First-principles data

Task: estimate the r²SCAN result for amorphous Sc0.9Ti0.1O1.55 on GaN (remark: a learned potential made the glass).
Answer: dielectric layer mass density 3.696 g/cm^3 and ε_inf (insulator) 4.260

Task: estimate the r²SCAN result for an amorphous ScO₀.₉₁N₀.₃₉ gate dielectric on SiGe (remark: a learned potential made the glass; this method failed its lab check).
Answer: dielectric layer mass density 3.646 g/cm^3 and ε_inf (insulator) 5.119

Task: estimate the r²SCAN result for an amorphous LuNbO₄ gate dielectric on 4H-SiC (remark: a learned potential made the glass).
Answer: dielectric layer mass density 6.423 g/cm^3 and ε_inf (insulator) 3.965

Q: What does r²SCAN give for an amorphous Ti₀.₉Zr₀.₁O₂ gate dielectric on 4H-SiC (remark: a learned potential made the glass)?
A: The dielectric layer mass density is 3.494 g/cm^3 and the ε_inf (insulator) is 4.691.

Task: estimate the r²SCAN result for an amorphous Al₀.₇Si₀.₃O₁.₂N₀.₃ gate dielectric on WSe₂ monolayer (remark: a learned potential made the glass; this method failed its lab check).
Answer: dielectric layer mass density 2.695 g/cm^3 and ε_inf (insulator) 2.731

Task: estimate the r²SCAN result for an amorphous TiO₁.₇₁N₀.₁₉ gate dielectric on InGaP₂ (remark: a learned potential made the glass; this method failed its lab check).
Answer: dielectric layer mass density 3.338 g/cm^3 and ε_inf (insulator) 4.990

Task: estimate the r²SCAN result for amorphous Ti0.8Zr0.2O2 on Ge (remark: a learned potential made the glass; this method failed its lab check).
Answer: dielectric layer mass density 3.674 g/cm^3 and ε_inf (insulator) 4.590

Task: estimate the r²SCAN result for an amorphous Ti₀.₉Hf₀.₁O₂ gate dielectric on GaN (remark: a learned potential made the glass).
Answer: dielectric layer mass density 3.774 g/cm^3 and ε_inf (insulator) 4.511